formula; space group; functional; mean atomic volume [Å³ per atom]
Cl6LaSnTl; P-31c, #163; r2SCAN+rVV10; 33.5
AuNa3O; Pm-3m, #221; r2SCAN meta-GGA; 18.7
LiS3TeTl; Cmcm, #63; r2SCAN meta-GGA; 23.2
WMo2Cl12; P-31m; r2SCAN+U+rVV10; 24.9
Na2S4ScZr; P2/m, #10; r2SCAN meta-GGA; 19.9
C3Ge3Mo2Nb4; C2/c, #15; r2SCAN meta-GGA; 13.9
BaPtZn3; Imma, #74; r2SCAN meta-GGA; 22.5
HfIn2Ni4Zr; P-6m2, #187; r2SCAN meta-GGA; 15.8
AgCuF3; P63/mmc; r2SCAN meta-GGA; 13.9
B2GaNb5; I4/mcm, #140; r2SCAN meta-GGA; 14.5
Ag4Al3Ba2Mg; P-4m2, #115; r2SCAN meta-GGA; 24.3
AuSbTe; P3m1, #156; r2SCAN+rVV10; 25.2